DFT results

a mean-field microkinetic model on rev-vdW-DF2 (worse than guessing on published processes) predicts that thermal ALD of RhSi on silicon-terminated RhSi(011) (MnP structure type, b < a < c) with RhCl3 as the precursor followed by Si2H6 as the co-reactant (doses: 10 Pa for 2 s then 100 Pa for 10 s, with 5 s purges) (remark: this model missed its lab check; growth from the precursor alone may be false; some by-products' volatility is assumed; saturation is unsure, as dense layers rebuild the surface; by-products leave only because the model's crowding weakens their binding; unlimited, CVD-like growth from an endless supply of gas; growth may be false, as a reactant would probably just condense) has a net Rh atom uptake per ALD cycle at 300 °C of 1700 atoms/nm², a net Si atom uptake per ALD cycle at 300 °C of 2200 atoms/nm², a net Rh atom uptake per ALD cycle at 400 °C of 37000 atoms/nm² and a net Si atom uptake per ALD cycle at 400 °C of 49000 atoms/nm².
PBE0-D3(BJ) on r2SCAN+rVV10 geometries gives the reaction Si-O + HCl → Si-Cl + H-O of one molecule with one Si-O bond in a-SiOC (9 at.% C, H-free, Si$_{42}$C$_{10}$O$_{64}$ supercell) (scission of a representative 1.67 Å bond, with 3 O and 1 C around the attacked silicon and 2 Si subtending 131° at the leaving oxygen) (remark: the glass is a bond-switching model) a calculated gamma-point energy gap of the simulation cell before exposure to the molecule of 6.71 eV, a calculated supercell band gap at Γ with the unreacted molecule nearby of 6.78 eV, a calculated zone-center band gap of the transition-state supercell of 6.21 eV and a calculated cell bandgap at the Γ point after the reaction of 6.70 eV.
ωB97M-V/SMD//B3LYP-D4 gives the aqueous-phase hydrolysis of the Si-O linkage by H$_3$O⁺ in the Si(CH$_3$)$_3$-OSiH$_3$ cluster representing a low-κ organosilicate dielectric (3 additional explicit H₂O, etchant at 1 mol L⁻¹, alternative pathway (associative) rather than the lowest found) (remark: this method missed its lab check; probably too high, as the hydronium must stay beside the bond) a ΔG‡ at 25 °C (maximum rise in G from the reactants or any prior minimum) of 99.1 kJ mol⁻¹.
LAK on r2SCAN geometries gives an O atom (neighbours Ga at 1.82 Å (which has 4 O), Zn at 1.95 Å (4 O), In at 2.08 Å (5 O); 3.28 Å from the defect) at an O vacancy (charge +1; the missing O was bonded to 2 In, 1 Ga and 1 Zn; nearest metals Ga at 2.1 Å, In at 2.1 Å, Zn at 2.6 Å, In at 2.6 Å and Zn at 3.5 Å) in low-density amorphous InGaZnO$_4$ (4.75 g/cm³) (remark: not checked against measurements; a learned potential made the glass; this form is never the stable one in HSE06) an isotropic hyperfine interaction constant of the ¹⁷O nucleus of -59.8 MHz, a smallest-magnitude principal value of the ¹⁷O hyperfine tensor of -52.6 MHz, a ¹⁷O hyperfine coupling A$_{yy}$ (intermediate-magnitude principal value) of -52.8 MHz and a ¹⁷O hyperfine coupling A$_{zz}$ (largest-magnitude principal value) of -74.0 MHz.
ωB97M-V//ωB97X-D3(BJ) predicts that the gas-phase dissociation SiH(OEt) → Si(OEt) + H (remark: not checked against measurements) has a bond strength (BDE, 0 K) of 3.22 eV.
harmonic transition-state theory on rev-vdW-DF2 gives SiCl$_4$* → SiCl$_3$* + Cl* on Si-precovered Ni/Si-terminated NiSi(111) (2.6 Si/nm²) (periodic surface cell of 1.16 square nanometres) (remark: this method missed its lab check on clean surfaces' barriers; may be too fast, as any rise to the separated fragments isn't counted) a log10 k$_{fwd}$ (s⁻¹) at 200 °C of 5.7, a log10 k$_{fwd}$ (s⁻¹) at 300 °C of 6.8, a log10 k$_{fwd}$ (s⁻¹) at 400 °C of 7.6 and a log10 of the reaction probability per gas-surface collision at 300 °C of -5.6.
optB88-vdW on rev-vdW-DF2 geometries predicts that an ordered monolayer of the amine C6H7N (R-NH2 → RNH2*, R = phenyl) on bare anatase TiO2(101) (3.45 molecules per nm², 2 per cell) (remark: this kind of calculation missed its lab check; such changes were mostly too negative) has a work function change upon coating (vacuum level shift, no band bending) of -1.77 eV.
scalar-relativistic r2SCAN predicts that a two-atom system of uncharged Mg and Sb in free space (lowest-energy spin-unrestricted solution found) has a S² expectation value at an internuclear distance of 0.6 Å of 0.76, a S² expectation value at an internuclear distance of 0.7 Å of 0.76, a S² expectation value at an internuclear distance of 0.8 Å of 0.76, a S² expectation value at an internuclear distance of 0.9 Å of 0.76, a S² expectation value at an internuclear distance of 1 Å of 0.76 and a S² expectation value at an internuclear distance of 1.1 Å of 0.76.
r2SCAN+rVV10//rev-vdW-DF2 gives the (111) face of Al1 Mo3 in Pm-3n (outer planes as cut: Mo3/Al/Mo3/Al at depths of 0.0/0.7/1.4/2.1 Å) (remark: not checked against measurements) a WF of 4.1 eV.
transition-state theory on HSE06-D3(BJ)//r2SCAN+rVV10 gives the reaction Ge-H* + SiMe3(NMe2) → Ge-SiMe3* + HNMe2 (SiMe3(NMe2) = (dimethylamino)trimethylsilane) on Si0.5Ge0.5(100), with OH on each dimer's Si and H on its Ge, on alternate sides of the row (1.22 nm² slab cell, gas phase at 10 Pa) (remark: r2SCAN+rVV10 missed its lab check on sticking probabilities; one random arrangement of the alloy; with estimated vibrations) a lg(k/s⁻¹) for the reaction starting from the adsorbed state, 250 °C of 0.1.
transition-state theory on optB88-vdW//r2SCAN+rVV10 predicts that (cyclopentadienyl)tris(dimethylamido)hafnium adsorbed on a full inhibitor layer of 3-hexyne (bound by hexyne → C6H9* + ½ H2; 3.4 per nm²) on bare W(110) (1.48 nm² cell) (remark: not checked against measurements; with estimated vibrations) has an Arrhenius activation energy E$_a$,des for desorption of the intact molecule, T = 250 °C of 0.89 eV, a common logarithm of k$_{des}$ in s⁻¹ for the molecularly adsorbed species leaving intact at 150 °C of 8.5, a common logarithm of k$_{des}$ in s⁻¹ for the molecularly adsorbed species leaving intact at 250 °C of 10.6 and a common logarithm of k$_{des}$ in s⁻¹ for the molecularly adsorbed species leaving intact at 350 °C of 11.9.
hybrid DFT (HSE06) gives a nearest-neighbor Ti$_{In}$–v$_{In}$ pair in bixbyite indium oxide in Ia-3 (charge -1, spin 1/2, on the In site with 6 O at a mean 2.18 Å and the In site with 6 O at a mean 2.19 Å, about C1 symmetry, nucleus: O with 3 In at 2.11 to 2.12 Å, 3.04 Å from the atom with the most spin) (remark: this charge is never the stable one) a ¹⁷O A$_{iso}$ of -9.17 MHz, an anisotropic ¹⁷O hyperfine coupling constant b (A∥ = a + 2b) of -6.17 MHz, an oxygen-17 quadrupole coupling constant (QCC) of 3.23 MHz, a quadrupole asymmetry parameter of 0.11, an atomic spin population (Voronoi partitioning) of 0.035 electrons and a s contribution to the site's PAW-sphere spin magnetisation of 0.001 electrons.
optB88-vdW//rev-vdW-DF2 predicts that MoF$_5$ adsorbed on (112)-oriented, Si-terminated tetragonal MoSi$_2$ after prior adsorption of 7.3 H atoms/nm² (periodic surface cell of 1.24 square nanometres) (remark: the same calculation in rev-vdW-DF2 missed its lab check on clean surfaces; the surface itself rearranges; the layer rearranges into a higher form than its reference, and a lower one may exist) has an E$_{ads}$ (negative if bound) of -2.36 eV and a change in adsorption energy relative to the clean surface (positive = weaker binding) of 0.51 eV.
DFT (r2SCAN) gives a random diamond-cubic Si0.833Sn0.167 alloy an average net atomic charge of Si from Bader analysis of -0.03 e and an average net atomic charge of Sn from Bader analysis of 0.16 e.
r2SCAN+rVV10 gives one Mg atom on free-standing graphene with a divacancy whose 4 rim atoms are replaced by N and O in turn (where it lands) a q$_{Bader}$(Mg) of 1.74 e, a site-projected moment of Mg (Hirshfeld scheme) of 0.00 μ_B, a N↑ − N↓ of 0 μ_B, a distance of closest approach between Mg and N atoms of 1.93 Å and a distance of closest approach between Mg and O atoms of 1.94 Å.
dielectric-dependent range-separated hybrid r2SCAN gives Te-substitutional C in freestanding ML GaTe (remark: such values missed their lab check) a (0/-) acceptor level above the valence band of 1.23 eV, a (0/-) acceptor level below the conduction band of 1.61 eV, an ε(0/-1) vs. vacuum of -4.86 eV, a (-/2-) double acceptor level above the valence band of 3.04 eV, a (-/2-) double acceptor level below the conduction band of -0.20 eV and an ε(-1/-2) vs. vacuum of -3.05 eV.